First-principles data

Q: What does HSE06 on r2SCAN geometries give for an O atom (neighbours Zn at 2.06 Å (which has 4 O), In at 2.11 Å (5 O), In at 2.25 Å (6 O), In at 2.33 Å (6 O), Zn at 2.50 Å (5 O); H at 2.30 Å; 2.3 Å from the defect) at interstitial H (charge 0; as H on metal; nearest metals Zn at 1.7 Å, Zn at 1.8 Å, Zn at 2.8 Å, Zn at 2.9 Å and In at 2.9 Å) in amorphous In-Zn mixed oxide with a molar In-to-Zn ratio of 1:3 (remark: a learned potential made the glass; the structure isn't a minimum in HSE06; this form is never the stable one in HSE06)?
A: The net s spin on the atom (in its PAW sphere) is 0.005 electrons and the net p spin on the atom (in its PAW sphere) is 0.093 electrons.

Task: estimate the ωB97M-V//PBE0-D3(BJ) result for the gas-phase reaction Mo(NMe2)4 + SiH4 → MoH(NMe2)3 + SiH3(NMe2) (remark: not checked against measurements; a ground state's spin is unsure).
Answer: reaction enthalpy at 298 K 39.4 kJ/mol, Gibbs energy of reaction at 298 K and 1 bar 16 kJ/mol, Gibbs energy of reaction at 500 K and 1 bar 0.0 kJ/mol and Gibbs energy of reaction at 700 K and 1 bar -16 kJ/mol

Task: estimate the HSE06-D3(BJ)//r2SCAN+rVV10 result for the reaction LaH3* → La vacancy + LaH3(g) at a top La atom (originally bonded to 9 F) on (0001) facet of LaF3 (simulation cell with a 1.33 nm² cross-section parallel to the surface) (remark: not checked against measurements).
Answer: desorption energy of the etch product 6.66 eV

Q: What does RPBE on rescaled r2SCAN geometries give for a free-standing (110) nanofilm (thickness 1.9 nm) of ruthenium aluminide in Pm-3m (9 atomic layers thick, top surface covered by an ordered oxygen overlayer at 7.9 atoms nm⁻², T = 300 K, current ∥ [001]) (remark: not checked against measurements; functionals differ widely on its moments)?
A: The ballistic conductance per width (Fermi level shifted by -0.2 eV) is 28.8 G₀/nm, the ballistic conductance per width (Fermi level shifted by -0.1 eV) is 27.4 G₀/nm, the ballistic conductance per width (Fermi level shifted by +0.1 eV) is 27.1 G₀/nm and the ballistic conductance per width (Fermi level shifted by +0.2 eV) is 23.8 G₀/nm.

Task: estimate the PBE0-D3(BJ)//ωB97X-D3(BJ) result for gaseous CF3CF=CHF (name: (Z)-1,2,3,3,3-pentafluoropropene) (remark: not checked against measurements; the ion is twisted about the double bond; the ion is at best metastable).
Answer: anion vertical detachment energy 1.61 eV

Q: What does LC-ωPBE-D3(BJ)/SMD//B3LYP-D4 give for the wet-chemical oxidation of the Si-Ge bond in native-oxide-capped SiGe (Si(OSiH3)2(GeH3)-GeH3 cluster) by aqueous PAA (peracetic acid) (extra explicit H2O: 3, etchant: 1 mol/L, reaction type: multistep oxidation) (remark: this method missed its lab check)?
A: The Gibbs energy of the reactant complex relative to the separated reactants (25 °C) is 23.5 kJ/mol, the Gibbs energy of the intermediate relative to the separated reactants (adduct, 25 °C) is 64.1 kJ/mol, the Gibbs energy of the second transition state relative to the separated reactants (Ge-O forms, Si-Ge breaks, O-O breaks and 2 H transfers, 25 °C) is 94.4 kJ/mol and the Gibbs energy of the product complex relative to the separated reactants (25 °C) is -449.9 kJ/mol.

Q: What does PBEsol on r2SCAN geometries give for an interstitial Sr impurity in hydrogenated silicon carbonitride dielectric (amorphous SiCN:H, [H] = 39 at.%) (net charge 0, mean of the cells) (remark: not checked against measurements; the glass is a bond-switching model; a lower path may be missing)?
A: The barrier to migrate 10 Å from its lowest site is 2.55 eV.

Task: estimate the HISS result for a Si dangling bond (backed by three Si, a centre of the Pb family) near the interface of HfO2-on-SiO2 double layer on Si(110) (distance from interface 1 0.9 Å, within Si, upper (110) face adjoining SiO2) (remark: one site in one model; the same calculation in HSE06 failed its lab check).
Answer: effective correlation energy U (charge 0) 1.17 eV

Q: What does r2SCAN-D4//ωB97X-D3(BJ) give for the gas-phase oxidative addition of SiH2Cl2 to Ir(CH2CHCH2)(CO)2 to form IrH(CH2CHCH2)(SiHCl2)(CO)2 (remark: the same calculation in ωB97M-V missed its lab check on transition metals' reaction enthalpies)?
A: The reaction enthalpy at 298 K is -93.3 kJ/mol.

Task: estimate the HSE06 on r2SCAN geometries result for a Zn atom (bonded to 4 O at 1.90 to 2.07 Å) in amorphous 3:2:1 indium-gallium-zinc oxide (pristine, quenched model 1) (remark: such values missed their lab check; a learned potential made the glass).
Answer: quadrupole coupling C_Q of ⁶⁷Zn 19.8 MHz

Task: estimate the LAK on r2SCAN geometries result for an O atom (bonded to 4 Zn at 1.91 to 2.15 Å) in amorphous Ga-Zn oxide (Ga:Zn = 1:2) (defect-free, quenched sample 2) (remark: such values missed their lab check; a learned potential made the glass).
Answer: quadrupole coupling C_Q of ¹⁷O 3.59 MHz

Task: estimate the RPBE result for Au_2 on O-terminated TiN(111), O filling every site of the next N layer (lowest-energy geometry found, no chemical reaction with the support) (remark: the same calculation in r2SCAN+rVV10 missed its lab check; rests on an intact structure that is metastable against reacting with the surface; an idealized termination).
Answer: binding energy per atom against isolated adatoms (positive if bound) 1.12 eV and energy to detach one atom as an isolated adatom 2.25 eV